ordered Zr₀.₅Ti₀.₅N [R-3m], (11-20) face, 6.2 Å slab
functional: DFT-PBEsol
remark: doubtful
DOS within ~0.2 eV of E_F: 0.509 states/eV per atom

rock-salt PbTe [Fm-3m], (110) face, 18.6 Å slab
functional: PET-OMat-S (machine-learned potential)
surface energy γ: 0.2 J m⁻²